Calculations on monoclinic HgSn<sub>2</sub>Mg<sub>2</sub>Te<sub>5</sub> (Cm, monoclinic) with DFT-HSE06 (remark: doubtful: it includes the strain energy of another functional's geometry) yield a formation energy from the elements of -0.5 eV/atom.

Calculations on monoclinic Rb4ZnCdSiSn (Cm) with r²SCANh yield a calculated energy band gap of 0.9 eV.

Calculations on cubic W<sub>4</sub>Mn<sub>8</sub>TiTa<sub>3</sub> (Pm-3m, cubic) with DFT-r2SCAN (remark: doubtful: a missing or small moment may come from starting with too little spin, or none) yield a formation energy from the elements of 0.0 eV/atom.

Calculations on monoclinic SnGeSSe (Pm, monoclinic) (sheared by +2.25% between the [100] and [001] axes) with rev-vdW-DF2 yield a CBM effective mass of 0.25 m_e.

Calculations on MnP-type ZrTe (Pnma, orthorhombic) (1 GPa) with DFT-r2SCAN yield a density of states N(E) averaged over approximately E<sub>F</sub> ± 0.2 eV of 0.385 states/eV per atom.

Calculations on rhombohedral In<sub>2</sub>Cu<sub>2</sub>Pd<sub>3</sub> (R-3m, rhombohedral) (+1% (0001) biaxial strain) with DFT-r2SCAN yield an average volume per atom of 16 Å3/atom.

With DFT-HSE06, we obtain for orthorhombic PbAg<sub>2</sub>S<sub>3</sub> (Cmc2<sub>1</sub>, orthorhombic) a calculated energy band gap of 0.3 eV.

With DFT-PBEsol, we obtain for rhombohedral In<sub>4</sub>CdP<sub>4</sub>S (R3m, rhombohedral) (+1% (0001) biaxial strain) an average volume per atom of 26 Å3/atom.

Calculations on trigonal TiMo<sub>2</sub>WSe<sub>8</sub> (P3m1, trigonal) (+1.2% uniaxial strain parallel to [11-20]) with BEEF-vdW yield a calculated energy band gap of 0.0 eV.

With DFT-r2SCAN, we obtain for orthorhombic K<sub>4</sub>Cs<sub>2</sub>I<sub>5</sub>Br (Amm2, orthorhombic) a hole effective mass (harmonic mean over directions) of 1.276 m_e.

With DFT-r2SCAN, we obtain for Sr5Ca (P4/mmm) a density of states N(E) averaged over approximately E<sub>F</sub> ± 0.2 eV of 1.431 states/eV per atom, a C11 of 12.57 GPa, a C12 of 13.06 GPa, a C13 of 10.20 GPa, a C33 of 15.14 GPa and a C44 of 11.45 GPa.

With DFT (LDA), we obtain for trigonal PtSnTiSe<sub>6</sub> (P3m1, trigonal) (+1% uniaxial strain parallel to [1-100]) a density of states N(E) averaged over approximately E<sub>F</sub> ± 0.2 eV of 0.231 states/eV per atom, a ΔE vs. the undeformed cell of 0.741 meV per atom and a uniaxial stress (+ tensile, − compressive) of 1.036 GPa.

With HSE06+D3(BJ), we obtain for VTaCS2 (P3m1) a bulk modulus B of 100 GPa.

Calculations on tetragonal TaZrScO<sub>6</sub> (P4<sub>2</sub>nm, tetragonal) (sheared by +2.25% between the [001] and [110] axes) with DFT-HSE06 yield a calculated energy band gap of 4.9 eV.

Calculations on orthorhombic IrB<sub>2</sub> (Pmmn, orthorhombic) with DFT-PBEsol yield a formation energy from the elements of -0.1 eV/atom.

With DFT-HSE06, we obtain for rhombohedral B<sub>7</sub>As<sub>3</sub>Sb<sub>4</sub> (R3, rhombohedral) (-3.6% (0001) biaxial strain) a calculated energy band gap of 1.2 eV.